Computed values

Task: estimate the HSE06 hybrid DFT result for a neutral Pt monovacancy (V(Pt)) (site 2 of 4) in GaPt₇Ca₂Si₃ in I4̄m2 (26-atom supercell, referenced to the pure elements) (remark: doubtful: it includes the strain energy of another functional's geometry).
Answer: E_form 2.69 eV

Q: What does r2SCAN meta-GGA give for a neutral Ag monovacancy (V(Ag)) in Ag₂Au in I4/mmm (supercell of 27 atoms, under gold-rich conditions)?
A: The E_form is 0.62 eV.

Q: What does DFT (PBEsol) give for a neutral Se self-interstitial (Seᵢ) in Cd₈Se₅Te₃ in P3m1 (48-atom supercell, referenced to the pure elements)?
A: The E_form is 1.25 eV.

Task: estimate the HSE06 hybrid DFT result for a neutral Sb-on-Bi antisite in Y4Sb3Bi in Pm-3m (32-atom cell, from the pure elements) (remark: doubtful: it includes the strain energy of another functional's geometry).
Answer: E_form -0.53 eV